DFT results

Ir, Sn–vacancy pair moving on the Ir sublattice, path: the lowest for long-range travel | DFT-r2SCAN (remark: the same calculation in PBEsol missed its lab check) | lowest eigenvalue of the saddle-point elastic dipole tensor relative to the orientation-averaged ground state (positive for lattice expansion) -0.2 eV | ΔP2 (ΔP1 ≤ ΔP2 ≤ ΔP3), principal values of the saddle-point elastic dipole minus the orientation-averaged ground-state dipole, positive = expansive 5.2 eV | maximum eigenvalue of the elastic dipole difference P_saddle − ⟨Pgs⟩, with ⟨ ⟩ the average over orientations (positive = expansive) 19.0 eV
zinc blende Si0.5Ge0.5, Zn hopping between interstitial positions, an ordered alloy, path: the lowest for long-range travel, charge 0 | DFT-r2SCAN (remark: not checked against measurements) | lowest eigenvalue of the saddle-point elastic dipole tensor relative to the orientation-averaged ground state (positive for lattice expansion) -8.3 eV | ΔP2 (ΔP1 ≤ ΔP2 ≤ ΔP3), principal values of the saddle-point elastic dipole minus the orientation-averaged ground-state dipole, positive = expansive 6.1 eV | maximum eigenvalue of the elastic dipole difference P_saddle − ⟨Pgs⟩, with ⟨ ⟩ the average over orientations (positive = expansive) 6.1 eV
4H-SiC (space group P63mc), O migration by the vacancy mechanism, path: the lowest for long-range travel within one plane, on C's site, paired with a vacancy of C, charge 0 | DFT-r2SCAN (remark: a rival form or path lies close; not checked against measurements) | lowest eigenvalue of the saddle-point elastic dipole tensor relative to the orientation-averaged ground state (positive for lattice expansion) -13.6 eV | ΔP2 (ΔP1 ≤ ΔP2 ≤ ΔP3), principal values of the saddle-point elastic dipole minus the orientation-averaged ground-state dipole, positive = expansive 6.2 eV | maximum eigenvalue of the elastic dipole difference P_saddle − ⟨Pgs⟩, with ⟨ ⟩ the average over orientations (positive = expansive) 16.9 eV
alpha-quartz SiO2, Pt hopping between interstitial positions, path: the lowest for long-range travel along one line, charge 0 | DFT-HSE06 (remark: a rival form or path lies close; not checked against measurements) | lowest eigenvalue of the saddle-point elastic dipole tensor relative to the orientation-averaged ground state (positive for lattice expansion) -3.1 eV | ΔP2 (ΔP1 ≤ ΔP2 ≤ ΔP3), principal values of the saddle-point elastic dipole minus the orientation-averaged ground-state dipole, positive = expansive -0.2 eV | maximum eigenvalue of the elastic dipole difference P_saddle − ⟨Pgs⟩, with ⟨ ⟩ the average over orientations (positive = expansive) 2.1 eV
alpha-Ta, Cu–vacancy pair moving on the Ta sublattice, path: the lowest for long-range travel | DFT-r2SCAN (remark: the same calculation in PBEsol missed its lab check) | lowest eigenvalue of the saddle-point elastic dipole tensor relative to the orientation-averaged ground state (positive for lattice expansion) 2.4 eV | ΔP2 (ΔP1 ≤ ΔP2 ≤ ΔP3), principal values of the saddle-point elastic dipole minus the orientation-averaged ground-state dipole, positive = expansive 2.4 eV | maximum eigenvalue of the elastic dipole difference P_saddle − ⟨Pgs⟩, with ⟨ ⟩ the average over orientations (positive = expansive) 3.9 eV
baddeleyite-type HfO2, S–vacancy pair moving on the O sublattice, path: the lowest for long-range travel within one plane, charge 0 | DFT-HSE06 (remark: a rival form or path lies close; not checked against measurements) | lowest eigenvalue of the saddle-point elastic dipole tensor relative to the orientation-averaged ground state (positive for lattice expansion) 3.3 eV | ΔP2 (ΔP1 ≤ ΔP2 ≤ ΔP3), principal values of the saddle-point elastic dipole minus the orientation-averaged ground-state dipole, positive = expansive 4.6 eV | maximum eigenvalue of the elastic dipole difference P_saddle − ⟨Pgs⟩, with ⟨ ⟩ the average over orientations (positive = expansive) 12.5 eV
BN (space group F-43m), Ti migration by the interstitial mechanism, path: the lowest for long-range travel, charge +2 | DFT-r2SCAN (remark: a rival form or path lies close; not checked against measurements) | lowest eigenvalue of the saddle-point elastic dipole tensor relative to the orientation-averaged ground state (positive for lattice expansion) -14.7 eV | ΔP2 (ΔP1 ≤ ΔP2 ≤ ΔP3), principal values of the saddle-point elastic dipole minus the orientation-averaged ground-state dipole, positive = expansive 2.8 eV | maximum eigenvalue of the elastic dipole difference P_saddle − ⟨Pgs⟩, with ⟨ ⟩ the average over orientations (positive = expansive) 13.8 eV
α-Ti (space group P63/mmc, #194), Zn–vacancy pair moving on the Ti sublattice, path: the lowest for long-range travel within one plane | RPBE (remark: a rival form or path lies close; the same calculation in PBEsol missed its lab check) | lowest eigenvalue of the saddle-point elastic dipole tensor relative to the orientation-averaged ground state (positive for lattice expansion) -2.4 eV | ΔP2 (ΔP1 ≤ ΔP2 ≤ ΔP3), principal values of the saddle-point elastic dipole minus the orientation-averaged ground-state dipole, positive = expansive -1.0 eV | maximum eigenvalue of the elastic dipole difference P_saddle − ⟨Pgs⟩, with ⟨ ⟩ the average over orientations (positive = expansive) 7.8 eV